Calculated properties

Within vdW-DF-C09, BaPbO2 (Pmc21) (remark: doubtful) is found to have an electron effective mass of 0.57 m0.
the CsAc2F7 (100) surface (Cmmm) (15.5 Å film) was studied in r2SCAN+SOC (remark: doubtful: it includes the strain energy of another functional's geometry), where its specific surface energy equals 0.39 J/m2.
Within DFT-LDA, a neutral Sr interstitial in SrRh6SbAs3 (P-6m2) (33-atom cell, from the pure elements) (remark: doubtful: it includes the strain energy of another functional's geometry) is found to have a defect formation energy of 4.77 eV.
LaPt3Al2 (Cmcm) was studied in DFT (r2SCAN), where its near-Fermi-level density of states (DOS, window half-width ≈ 0.4 eV) equals 0.434 states/eV per atom.
Within hybrid DFT (HSE06), Sc2Ge2Se5 (Cm) is found to have a calculated smallest direct gap of 1.866 eV.
the ZrPdIn2 (001) surface (Cmcm) (6.9 Å film) was studied in r2SCAN+SOC, where its near-Fermi-level density of states (DOS, window half-width ≈ 0.2 eV) equals 0.775 states/eV per atom.
Within DFT (r2SCAN), a neutral Fe vacancy (site 2 of 4) in Ti3Fe8Pt (P3m1) (36-atom cell) (remark: doubtful: the result may have an error that comes from the set-up or the analysis) is found to have an avg. 1NN radial relaxation around the defect (+ outward, − inward) of -0.112 angstrom.
Within PET-OMat-S (machine-learned potential), RhCu5Al6 (Cmmm) is found to have a V/N of 13.3 Å³/atom.